Simulation summary

1. Sn2CuAu (space group P-3m1), (11-20)-oriented surface, 6.3 Å thick layer: PBEsol WF 4.43 eV